We ran r2SCAN+rVV10 on monoclinic Cs2ZrW3O12(0 1 0) (C2, no. 5) and found that its surface energy per unit area is 0.76 J m-2.